Simulation summary

crystal	space group	case	functional	remark	result
platinum ditelluride (PtTe2)	P-3m1, no. 164	-	GGA-PBEsol	-	density of states within about 0.4 eV of the Fermi energy 0.383 states/eV per atom
Sr2PtPd3	R-3m, no. 166	-	DFT-LDA	-	density of states within about 0.4 eV of the Fermi energy 0.497 states/eV per atom
Fe2CoNi2	R-3m, no. 166	-	EAM (force field)	-	elastic modulus C44 47.31 GPa; ν_H 0.342; polycrystalline longitudinal sound velocity 5.119 km/s; transverse sound velocity v_t of the polycrystalline aggregate 2.511 km/s; Debye temperature from elastic constants 375.6 K
SrCoNi2	R-3m, no. 166	-	DFT-LDA	-	magnetic moment per atom 0.47 μB/atom
Sr5N2S2	C2/m, no. 12	(010) slab, 9.7 Å thin film	HSE06 hybrid DFT	-	conduction band minimum below the vacuum level 1.96 eV
wolframite indium niobate	-	molybdenum dopant on an indium site, 1 in every 4 substituted	HSE06 hybrid DFT	-	theoretical ε(lowest unoccupied) − ε(highest occupied) 2.193 eV; net spin magnetisation per cell 3 μB; largest local magnetic moment (spin contribution) 1.932 μB
TaVMo	-	(100) film, about 8 Å thick (on the ordered crystal's own axes), with Ti for the outermost V	GGA-PBEsol	-	theoretical energy gap 0.00 eV
Ba2CaAg2S4	C2/m, no. 12	-	r2SCAN+SOC	doubtful: it includes the strain energy of another functional's geometry	formation energy per atom -1.66 eV/atom
Au3Ag2In	P-6m2, no. 187	(11-20) slab, 8.9 Å thin film	HSE06 hybrid DFT	doubtful: it includes the strain energy of another functional's geometry	surface energy 0.68 J/m2
Mg2PbS3	P-3m1, no. 164	-	HSE06 hybrid DFT	-	theoretical energy gap 1.86 eV
Sc2AuAg3	P4mm, no. 99	-	HISS	-	density of states within about 0.4 eV of the Fermi energy 0.294 states/eV per atom
K2PtSb2	Cmcm, no. 63	(100) slab, 6.9 Å thin film	mBEEF	doubtful: it includes the strain energy of another functional's geometry	surface energy 0.13 J/m2